Relaxed structures from a DFT study of these cases:
- an O vacancy with added F near the interface of Al2O3 on Ga-terminated GaAs(001)
- an O vacancy near the interface of Al2O3 on Ga-terminated GaAs(001)

They can include metastable forms and reference structures, such as a clean host or a free molecule. Learned potentials proposed many of the starting structures, and made any amorphous part.

A periodic cell (Al56As48FGa56H2O94, net moment 1 μB), relaxed in r2SCAN:
257
Lattice="11.3358 0 0 0 11.3358 0 -0.0466 0.1965 31.2178" pbc="T T T"
Ga 8.669 8.708 0.173
Ga 2.571 8.828 0.236
Ga 8.166 2.753 0.27
O 1.73 4.092 0.277
Ga 5.798 5.514 0.341
Ga 0.134 11.261 0.32
Ga 5.274 0.477 0.499
Ga 2.873 2.91 0.993
As 9.83 4.292 1.383
As 1.275 7.151 1.474
As 7.083 7.266 1.492
As 4.118 10.05 1.7
As 9.911 10.058 1.746
As 1.357 1.326 1.913
As 6.982 1.454 1.879
As 4.385 4.439 1.964
Ga 8.482 5.736 2.916
Ga 11.243 2.962 2.982
Ga 2.712 5.842 3.036
Ga 5.631 8.604 2.999
Ga 11.319 8.531 3.05
Ga 8.471 0.041 3.199
Ga 5.725 2.962 3.331
Ga 2.808 11.34 3.293
As 1.358 4.334 4.439
As 9.881 7.114 4.438
As 9.881 1.552 4.499
As 4.197 7.216 4.453
As 7.029 9.945 4.525
As 4.234 1.495 4.606
As 7.168 4.423 4.563
As 1.356 9.911 4.578
Ga 11.297 0.087 5.901
Ga 2.773 2.935 5.927
Ga 11.304 5.733 5.887
Ga 5.629 5.793 5.885
Ga 8.48 8.523 5.9
Ga 5.661 0.064 5.971
Ga 8.516 2.942 5.962
Ga 2.826 8.563 5.962
As 1.383 1.482 7.339
As 7.09 1.504 7.342
As 4.237 4.347 7.306
As 1.401 7.128 7.327
As 7.053 7.152 7.348
As 9.899 9.977 7.301
As 9.93 4.333 7.363
As 4.238 9.983 7.366
Ga 8.514 0.07 8.729
Ga 5.651 2.919 8.734
Ga 2.834 5.744 8.743
Ga -0.001 8.57 8.727
Ga 2.814 0.06 8.758
Ga 11.317 2.894 8.766
Ga 8.477 5.723 8.757
Ga 5.666 8.582 8.776
As 4.263 1.468 10.138
As 1.429 4.309 10.128
As 9.913 7.153 10.134
As 7.12 9.999 10.148
As 9.907 1.465 10.182
As 7.074 4.302 10.186
As 4.235 7.169 10.177
As 1.41 9.963 10.184
Ga 2.822 2.869 11.516
Ga 0.008 5.725 11.52
Ga 5.717 0.075 11.556
Ga 8.469 2.85 11.614
Ga 5.663 5.76 11.574
Ga 2.837 8.568 11.641
Ga 8.534 8.583 11.562
Ga -0.007 11.379 11.596
As 4.215 4.292 12.897
As 9.964 4.281 12.918
As 1.448 1.459 12.966
As 1.374 7.112 13.008
As 7.097 7.208 12.961
As 4.336 10.014 12.992
As 9.94 9.954 13.04
As 7.065 1.431 13.086
Ga 8.601 5.785 14.245
Ga 2.743 5.587 14.34
Ga 2.995 0.176 14.375
Ga 0.018 2.865 14.364
Ga 5.576 2.939 14.377
Ga 0.038 8.552 14.493
Ga 5.734 8.62 14.469
Ga 8.479 11.266 14.505
As 7.127 4.39 15.548
As 4.281 6.969 15.598
As 1.713 9.966 15.729
As 9.962 1.411 15.789
As 9.886 7.084 15.85
As 1.363 4.217 15.876
As 4.181 1.663 15.96
As 7.13 9.914 16.109
Ga 8.326 2.842 16.894
Ga 0.337 0.16 16.993
Ga 5.766 5.712 17.046
Ga 10.812 5.175 17.096
Ga 3.178 8.434 17.086
Ga 5.82 0.374 17.209
Ga 8.264 7.977 17.45
Ga 2.426 2.757 17.559
O 7.016 1.746 17.867
F 1.341 7.883 17.933
H 5.014 4.697 17.966
O 6.615 7.144 17.955
O 1.341 1.302 18.193
O 8.655 3.666 18.497
O 11.25 10.469 18.471
O 4.271 8.489 18.56
O 4.695 11.241 18.658
O 11.173 5 18.914
O 9.349 7.882 18.896
O 2.797 3.91 18.988
Al 0.726 9.025 19.074
Al 7.494 2.425 19.498
Al 5.788 7.619 19.547
O 2.13 10.069 19.516
Al 1.042 0.201 19.648
Al 9.967 3.845 19.746
Al 3.898 9.772 19.768
Al 5.158 0.782 20.079
O 6.337 3.79 20.075
Al 4.338 4.071 20.081
Al 1.314 4.748 20.079
O 4.82 6.064 20.145
O 6.865 0.75 20.302
O 1.781 6.619 20.27
O 9.059 2.313 20.37
O 0.284 3.136 20.38
O 6.042 9.311 20.428
O 7.256 6.905 20.46
Al 8.826 7.689 20.54
O 0.038 8.629 20.642
O 4.318 2.239 20.678
Al 7.195 5.19 20.827
O 10.858 11.336 20.806
O 8.992 4.903 20.9
Al 3.386 6.681 21.017
O 1.813 0.999 21.086
O 3.812 8.427 21.091
O 8.71 9.368 21.129
Al 7.303 10.501 21.198
O 4.227 11.021 21.165
O 3.022 4.679 21.276
Al 9.696 1.155 21.417
Al 0.481 7.051 21.443
Al 10.38 9.808 21.566
O 0.264 5.256 21.668
Al 3.382 1.2 21.823
Al 0.854 2.3 21.774
O 9.884 7.141 22.024
O 8.509 0.256 22.239
Al 4.982 9.273 22.21
Al 9.944 5.267 22.418
O 6.694 5.201 22.536
O 10.72 1.874 22.686
O 6.423 10.33 22.837
O 2.115 2.824 22.9
O 3.486 6.576 22.902
O 1.003 7.663 23.046
O 5.981 7.879 23.028
Al 2.906 4.547 23.055
O 6.63 2.126 23.269
Al 5.335 6.198 23.329
O 10.717 9.711 23.316
O 8.977 3.873 23.352
O 3.954 0.868 23.458
Al 7.189 3.806 23.524
O 4.558 4.403 23.633
O 3.667 9.421 23.559
Al 7.611 0.364 23.765
Al 10.604 7.644 23.837
Al 2.594 7.94 23.806
O 10.586 5.845 24.039
Al 9.799 2.49 24.065
Al 7.088 8.882 24.069
O 1.459 0.719 24.3
Al 5.294 1.639 24.285
Al 3.039 10.909 24.45
Al 0.34 10.697 24.463
O 1.964 4.514 24.606
O 8.195 10.208 24.576
Al 1.508 2.616 24.663
O 8.743 7.831 24.671
O 8.715 1.407 24.861
O 11.125 3.114 25.01
O 1.72 9.703 25.005
O 5.253 6.303 25.083
O 6.376 0.517 25.218
O 6.766 4.22 25.17
Al 4.955 4.473 25.413
Al 10.864 4.844 25.421
O 4.628 2.664 25.523
O 2.304 7.219 25.497
Al 9.435 9.405 25.507
O 10.978 8.186 25.586
O 6.069 8.97 25.612
O 10.573 10.797 25.824
O 3.946 11.401 25.937
Al 2.22 5.507 26.065
Al 1.293 8.493 26.242
O 9.367 5.147 26.342
Al 5.823 7.35 26.34
Al 7.758 1.168 26.436
O 2.004 2.33 26.407
Al 5.615 10.537 26.37
Al 8.939 7.112 26.506
Al 3.673 1.733 26.616
Al 7.574 4.588 26.714
O 3.73 4.885 26.675
O 0.595 5.28 26.78
O 7.311 6.519 26.806
O 7.905 2.802 27.052
O 8.839 8.924 27.102
O 4.596 7.245 27.597
Al 10.519 11.103 27.554
O 6.658 11.502 27.617
O 9.053 0.696 27.81
Al 0.844 2.312 27.805
O 6.039 4.542 27.819
O 2.067 9.038 27.758
O 4.806 9.852 27.849
O 0.681 0.566 28.029
O 10.661 3.177 28.011
O 9.914 6.933 28.009
Al 10.389 5.196 28.117
O 4.339 1.687 28.224
Al 4.503 5.553 28.286
Al 8.998 2.675 28.441
Al 3.725 8.552 28.39
O 10.989 9.709 28.503
O 8.624 4.53 28.77
Al 9.635 8.563 28.77
Al 4.823 11.324 28.78
Al 1.407 10.366 28.922
O 1.849 2.846 29.148
O 3.036 5.387 29.153
Al 7.685 11.465 29.223
Al 6.948 4.874 29.306
O 3.009 11.304 29.301
Al 3.132 1.73 29.549
O 0.097 5.362 29.596
O 5.688 6.056 29.748
O 8.417 9.851 29.721
Al 1.707 4.586 29.82
O 8.277 1.858 29.885
O 3.507 8.487 30.069
O 6.006 11.456 30.089
H 10.774 0.97 30.409
O 9.787 7.74 30.478
O 1.162 10.14 30.704
O 6.899 4.23 30.937
O 3.953 1.981 31.063
Ga 10.857 6.277 31.15

A periodic cell (Al56As48FGa56H2O94, net moment 1 μB), relaxed in r2SCAN:
257
Lattice="11.3358 0 0 0 11.3358 0 -0.0466 0.1965 31.2178" pbc="T T T"
Ga 8.665 8.698 0.167
Ga 2.572 8.82 0.24
Ga 8.161 2.746 0.269
O 1.726 4.084 0.261
Ga 5.792 5.507 0.327
Ga 0.13 11.254 0.315
Ga 5.268 0.472 0.501
Ga 2.862 2.905 0.992
As 9.816 4.29 1.384
As 1.261 7.15 1.476
As 7.064 7.265 1.487
As 4.103 10.052 1.708
As 9.896 10.058 1.741
As 1.337 1.328 1.915
As 6.967 1.459 1.881
As 4.37 4.443 1.958
Ga 8.461 5.738 2.917
Ga 11.222 2.961 2.99
Ga 2.696 5.842 3.04
Ga 5.611 8.602 3.005
Ga 11.297 8.532 3.052
Ga 8.452 0.041 3.2
Ga 5.703 2.966 3.333
Ga 2.785 11.343 3.298
As 1.332 4.341 4.445
As 9.852 7.121 4.442
As 9.852 1.558 4.507
As 4.167 7.223 4.464
As 7.003 9.952 4.529
As 4.205 1.504 4.61
As 7.139 4.431 4.568
As 1.325 9.918 4.584
Ga 11.263 0.093 5.913
Ga 2.742 2.942 5.936
Ga 11.271 5.74 5.895
Ga 5.595 5.798 5.896
Ga 8.447 8.529 5.908
Ga 5.628 0.071 5.979
Ga 8.481 2.948 5.973
Ga 2.788 8.571 5.976
As 4.196 4.359 7.319
As 1.354 7.141 7.342
As 9.855 9.989 7.314
As 1.344 1.495 7.35
As 7.048 1.517 7.354
As 9.889 4.347 7.374
As 7.013 7.164 7.359
As 4.197 10 7.377
Ga 8.465 0.08 8.743
Ga 11.279 8.58 8.748
Ga 2.772 0.08 8.777
Ga 5.604 2.93 8.752
Ga 11.274 2.908 8.778
Ga 8.433 5.737 8.773
Ga 2.788 5.757 8.758
Ga 5.616 8.591 8.787
As 1.373 4.331 10.147
As 4.205 1.5 10.17
As 9.859 1.48 10.192
As 7.02 4.322 10.202
As 4.182 7.183 10.193
As 9.845 7.176 10.167
As 1.365 9.974 10.191
As 7.054 10.019 10.163
Ga 11.289 5.751 11.541
Ga 5.646 0.086 11.581
Ga 2.766 2.914 11.557
Ga 8.416 2.866 11.62
Ga 5.605 5.775 11.6
Ga 8.44 8.6 11.596
Ga 11.286 11.392 11.599
Ga 2.778 8.58 11.662
As 9.901 4.305 12.93
As 1.397 1.471 12.977
As 4.146 4.35 12.954
As 1.328 7.121 13.036
As 6.982 7.245 13.016
As 4.266 10.022 13.025
As 9.882 9.973 13.035
As 7.001 1.456 13.09
Ga 8.497 5.792 14.237
Ga 2.922 0.176 14.408
Ga 11.307 2.887 14.36
Ga 5.507 2.956 14.389
Ga 2.746 5.696 14.453
Ga -0.022 8.577 14.484
Ga 8.431 11.3 14.485
Ga 5.549 8.591 14.577
As 7.002 4.457 15.563
As 9.86 1.486 15.779
As 9.855 7.051 15.831
As 1.577 10.012 15.754
As 1.356 4.189 15.873
As 3.993 7.187 15.899
As 4.151 1.648 15.98
As 7.081 9.944 16.075
Ga 8.266 2.946 16.891
Ga 0.217 0.23 16.967
Ga 5.617 5.806 17.039
Ga 10.803 5.122 17.077
Ga 5.847 0.414 17.218
Ga 8.195 8.011 17.317
Ga 2.395 2.714 17.576
Ga 2.802 8.791 17.603
O 7.019 1.791 17.878
H 5.025 4.73 18.027
O 6.67 7.138 17.951
F 0.913 7.889 17.975
O 1.292 1.253 18.187
O 11.165 10.448 18.428
O 8.662 3.704 18.513
O 4.376 8.47 18.619
O 4.81 11.261 18.688
Al 11.034 8.765 18.837
O 11.179 5.03 18.906
O 9.403 8.028 18.864
O 2.8 3.889 18.983
O 2.365 10.033 19.188
Al 7.532 2.442 19.502
Al 5.824 7.629 19.53
Al 1.133 11.316 19.551
Al 10.001 3.855 19.743
Al 4.057 9.783 19.806
Al 5.207 0.823 20.108
O 6.363 3.788 20.086
Al 4.366 4.062 20.062
Al 1.349 4.759 20.065
O 4.901 6.086 20.184
O 1.857 6.613 20.241
O 6.917 0.775 20.331
O 9.112 2.308 20.346
O 0.329 3.159 20.37
O 7.329 6.917 20.409
O 6.072 9.32 20.45
Al 8.863 7.699 20.59
O -0.022 8.623 20.588
O 4.335 2.253 20.691
Al 7.216 5.203 20.811
O 10.897 11.29 20.782
O 9.021 4.916 20.892
O 1.859 0.883 21.013
Al 3.445 6.703 21.015
O 3.827 8.458 21.147
O 8.731 9.38 21.117
Al 7.326 10.519 21.213
O 4.291 11.041 21.188
O 3.075 4.682 21.258
Al 9.741 1.13 21.375
Al 0.567 7.084 21.393
O 0.288 5.308 21.622
Al 10.396 9.816 21.606
Al 0.901 2.207 21.684
Al 3.39 1.202 21.832
O 9.881 7.154 22.05
O 8.568 0.243 22.241
Al 5.022 9.274 22.252
Al 9.986 5.277 22.402
O 6.747 5.215 22.529
O 10.772 1.844 22.643
O 2.175 2.748 22.817
O 3.539 6.565 22.899
O 6.467 10.335 22.853
Al 2.974 4.496 23.018
O 1.05 7.691 23.005
O 6.035 7.877 23.034
O 6.676 2.117 23.266
O 9.024 3.864 23.331
Al 5.379 6.193 23.323
O 10.75 9.698 23.335
O 3.989 0.857 23.468
Al 7.231 3.804 23.511
O 4.618 4.381 23.616
O 3.721 9.411 23.6
Al 7.658 0.352 23.768
Al 10.651 7.632 23.828
Al 2.643 7.925 23.788
Al 9.842 2.465 24.02
O 10.643 5.835 24.026
Al 7.136 8.865 24.091
O 1.492 0.701 24.285
Al 5.338 1.627 24.281
Al 0.378 10.683 24.481
Al 3.08 10.9 24.463
Al 1.544 2.584 24.619
O 2.025 4.454 24.552
O 8.243 10.195 24.578
O 8.771 7.814 24.683
O 8.761 1.399 24.851
O 11.163 3.094 24.971
O 1.759 9.698 25.018
O 5.287 6.292 25.077
O 6.419 0.505 25.218
O 6.808 4.218 25.158
Al 4.997 4.46 25.405
Al 10.868 4.815 25.403
O 4.676 2.654 25.522
O 2.323 7.19 25.465
Al 9.479 9.389 25.513
O 11.018 8.178 25.573
O 6.106 8.961 25.623
O 10.605 10.786 25.832
O 3.983 11.396 25.947
Al 2.243 5.469 26.015
Al 1.333 8.469 26.234
O 9.386 5.135 26.33
Al 5.845 7.338 26.341
Al 7.791 1.155 26.429
O 2.031 2.315 26.381
Al 5.646 10.528 26.38
Al 8.956 7.1 26.505
Al 3.704 1.734 26.612
O 3.749 4.87 26.65
Al 7.598 4.573 26.713
O 0.625 5.244 26.74
O 7.332 6.508 26.816
O 7.922 2.788 27.045
O 8.869 8.912 27.102
O 4.606 7.234 27.587
Al 10.54 11.095 27.561
O 6.682 11.495 27.619
O 9.077 0.691 27.809
Al 0.864 2.305 27.779
O 6.049 4.529 27.802
O 2.088 9.018 27.757
O 4.83 9.839 27.856
O 0.705 0.559 28.022
O 10.676 3.167 27.993
O 9.944 6.919 27.996
Al 10.403 5.179 28.104
O 4.353 1.681 28.227
Al 4.51 5.538 28.267
Al 9.015 2.659 28.436
Al 3.744 8.538 28.396
O 11.008 9.701 28.51
O 8.631 4.52 28.753
Al 9.655 8.55 28.769
Al 4.831 11.315 28.782
Al 1.425 10.354 28.921
O 1.86 2.839 29.128
O 3.045 5.374 29.136
Al 7.693 11.458 29.227
Al 6.954 4.864 29.294
O 3.023 11.293 29.298
Al 3.137 1.721 29.543
O 0.105 5.35 29.584
O 5.692 6.045 29.732
O 8.426 9.843 29.716
Al 1.715 4.576 29.804
O 8.285 1.851 29.883
O 3.512 8.478 30.074
O 6.011 11.45 30.093
H 10.775 0.957 30.396
O 9.784 7.725 30.472
O 1.172 10.139 30.705
O 6.899 4.223 30.926
O 3.943 1.973 31.064
Ga 10.859 6.261 31.143

A periodic cell (Al56As48FGa56H2O94, net moment 1 μB), relaxed in r2SCAN:
257
Lattice="11.3358 0 0 0 11.3358 0 -0.0466 0.1965 31.2178" pbc="T T T"
Ga 8.668 8.706 0.176
Ga 2.579 8.826 0.243
Ga 8.165 2.754 0.278
O 1.732 4.094 0.277
Ga 5.797 5.513 0.341
Ga 0.135 11.257 0.325
Ga 5.273 0.477 0.504
Ga 2.87 2.908 0.995
As 9.827 4.293 1.388
As 1.272 7.152 1.48
As 7.077 7.267 1.496
As 4.115 10.053 1.709
As 9.906 10.057 1.75
As 1.35 1.329 1.918
As 6.976 1.457 1.886
As 4.379 4.44 1.966
Ga 8.474 5.736 2.919
Ga 11.234 2.962 2.988
Ga 2.705 5.839 3.041
Ga 5.624 8.602 3.005
Ga 11.31 8.529 3.056
Ga 8.462 0.039 3.203
Ga 5.714 2.962 3.337
Ga 2.797 11.341 3.297
As 1.345 4.337 4.447
As 9.868 7.113 4.445
As 9.867 1.553 4.504
As 4.186 7.216 4.457
As 7.017 9.946 4.532
As 4.219 1.496 4.612
As 7.155 4.424 4.567
As 1.342 9.913 4.583
Ga 11.279 0.088 5.906
Ga 2.754 2.933 5.933
Ga 11.287 5.733 5.898
Ga 5.613 5.791 5.889
Ga 8.463 8.521 5.906
Ga 5.643 0.062 5.978
Ga 8.497 2.939 5.966
Ga 2.811 8.563 5.964
As 1.361 1.482 7.347
As 7.068 1.505 7.349
As 4.215 4.349 7.309
As 1.382 7.136 7.332
As 9.877 9.979 7.306
As 9.907 4.33 7.371
As 7.033 7.151 7.355
As 4.216 9.983 7.373
Ga 8.483 0.063 8.734
Ga 5.621 2.917 8.738
Ga 2.808 5.742 8.744
Ga 11.318 8.582 8.731
Ga 2.789 0.06 8.767
Ga 11.289 2.889 8.777
Ga 8.455 5.722 8.764
Ga 5.638 8.576 8.782
As 4.23 1.472 10.147
As 1.402 4.309 10.132
As 9.9 7.156 10.129
As 9.878 1.451 10.192
As 7.038 4.304 10.19
As 4.198 7.167 10.183
As 1.383 9.976 10.204
As 7.083 9.997 10.155
Ga 2.782 2.867 11.529
Ga -0.004 5.739 11.519
Ga 8.51 8.575 11.548
Ga 8.427 2.836 11.607
Ga 5.622 5.756 11.581
Ga 5.666 11.399 11.564
Ga 11.307 11.394 11.632
Ga 2.804 8.567 11.655
As 4.172 4.289 12.913
As 9.93 4.286 12.887
As 7.062 7.215 12.943
As 1.411 1.49 13.01
As 1.349 7.108 13.031
As 9.907 9.934 13.043
As 4.277 10.021 13.012
As 7.018 1.426 13.083
Ga 8.496 5.714 14.191
Ga 2.868 0.1 14.434
Ga 5.505 2.905 14.387
Ga 11.303 2.927 14.382
Ga 2.783 5.641 14.378
Ga 0.027 8.577 14.507
Ga 5.686 8.616 14.457
Ga 8.47 11.291 14.479
As 7.073 4.347 15.548
As 4.293 7.022 15.646
As 9.946 1.43 15.776
As 9.766 7.042 15.788
As 1.665 9.867 15.835
As 1.367 4.264 15.914
As 4.109 1.623 15.964
As 7.09 9.948 16.062
Ga 8.281 2.798 16.876
Ga 0.309 0.145 16.97
Ga 5.757 5.717 17.036
Ga 5.787 0.379 17.211
Ga 11.235 5.721 17.205
Ga 8.161 8.035 17.355
Ga 3.04 8.158 17.412
Ga 2.387 2.706 17.608
O 7.006 1.738 17.867
H 5.018 4.718 17.984
O 6.675 7.105 17.975
F 0.435 7.614 17.956
O 1.276 1.262 18.2
O 8.706 3.666 18.429
O 11.076 10.484 18.435
O 4.445 8.492 18.613
O 4.739 11.242 18.668
O 11.2 5.037 18.892
O 9.293 8.123 18.906
Al 10.957 8.82 18.878
O 2.809 3.891 18.994
O 2.18 10.069 19.424
Al 7.52 2.414 19.489
Al 5.822 7.647 19.574
Al 1.063 11.369 19.627
Al 9.995 3.844 19.693
Al 3.85 9.764 19.752
Al 5.193 0.764 20.092
O 6.375 3.775 20.065
Al 4.363 4.048 20.088
Al 1.356 4.758 20.109
O 4.881 6.045 20.183
O 1.84 6.613 20.247
O 6.902 0.76 20.316
O 9.108 2.295 20.308
O 0.313 3.181 20.369
O 7.314 6.899 20.436
O 6.141 9.305 20.5
Al 8.818 7.733 20.64
O 11.241 8.602 20.613
O 4.341 2.222 20.681
Al 7.22 5.183 20.814
O 10.872 11.298 20.818
O 9.024 4.889 20.868
Al 3.434 6.685 21.015
O 1.82 0.965 21.061
O 3.855 8.424 21.099
O 8.729 9.393 21.218
Al 7.326 10.528 21.241
O 4.271 10.999 21.176
O 3.044 4.666 21.273
Al 9.723 1.155 21.391
Al 0.548 7.088 21.404
O 0.28 5.313 21.637
Al 0.883 2.282 21.73
Al 10.396 9.824 21.651
Al 3.389 1.165 21.805
O 9.838 7.131 22.078
Al 5.019 9.295 22.194
O 8.539 0.291 22.257
Al 9.967 5.272 22.402
O 6.728 5.209 22.526
O 10.744 1.887 22.652
O 2.122 2.82 22.88
O 3.511 6.572 22.898
O 6.446 10.36 22.875
Al 2.939 4.529 23.05
O 1.024 7.7 23.014
O 6.017 7.891 23.034
O 6.652 2.131 23.276
O 8.998 3.877 23.337
Al 5.366 6.208 23.322
O 10.741 9.716 23.373
O 3.967 0.87 23.451
Al 7.209 3.812 23.522
O 4.595 4.402 23.621
O 3.693 9.424 23.558
Al 7.637 0.374 23.784
Al 2.624 7.941 23.789
Al 10.623 7.621 23.85
Al 9.823 2.489 24.041
O 10.635 5.828 24.036
Al 7.107 8.897 24.083
O 1.481 0.721 24.305
Al 5.31 1.638 24.281
Al 3.068 10.909 24.449
Al 0.374 10.704 24.505
Al 1.527 2.612 24.649
O 2.005 4.497 24.6
O 8.226 10.213 24.591
O 8.772 7.829 24.692
O 8.744 1.418 24.869
O 11.144 3.108 24.998
O 1.754 9.709 25.025
O 5.274 6.306 25.078
O 6.401 0.53 25.232
O 6.787 4.226 25.17
Al 4.975 4.476 25.405
Al 10.875 4.832 25.426
O 4.643 2.669 25.516
O 2.323 7.212 25.478
Al 9.469 9.404 25.515
O 11.011 8.178 25.592
O 6.09 8.976 25.623
O 10.598 10.797 25.852
O 3.972 11.407 25.936
Al 2.24 5.5 26.054
Al 1.326 8.484 26.242
O 9.383 5.147 26.347
Al 5.838 7.352 26.34
Al 7.778 1.175 26.443
O 2.018 2.33 26.404
Al 5.635 10.543 26.378
Al 8.953 7.116 26.515
Al 3.689 1.739 26.614
Al 7.588 4.59 26.716
O 3.752 4.889 26.672
O 0.617 5.271 26.775
O 7.326 6.522 26.813
O 7.919 2.807 27.062
O 8.865 8.928 27.11
O 4.61 7.247 27.598
Al 10.531 11.104 27.579
O 6.672 11.507 27.629
O 9.066 0.701 27.824
Al 0.858 2.314 27.802
O 6.057 4.544 27.825
O 2.083 9.031 27.767
O 4.82 9.855 27.855
O 0.697 0.569 28.042
O 10.674 3.178 28.013
O 9.93 6.931 28.015
Al 10.402 5.194 28.12
O 4.349 1.69 28.225
Al 4.519 5.554 28.284
Al 3.742 8.552 28.399
Al 9.012 2.678 28.451
O 11.004 9.712 28.527
O 8.642 4.532 28.784
Al 9.65 8.562 28.778
Al 4.837 11.329 28.783
Al 1.423 10.365 28.93
O 1.86 2.849 29.147
O 3.054 5.384 29.157
Al 7.695 11.468 29.232
Al 6.963 4.878 29.311
O 3.024 11.303 29.306
Al 3.141 1.73 29.548
O 0.111 5.365 29.598
O 5.702 6.062 29.75
O 8.424 9.852 29.728
Al 1.72 4.588 29.819
O 8.285 1.861 29.896
O 3.518 8.485 30.078
O 6.013 11.459 30.098
H 10.773 0.962 30.412
O 9.789 7.737 30.485
O 1.177 10.145 30.715
O 6.901 4.23 30.942
O 3.952 1.98 31.068
Ga 10.862 6.273 31.152
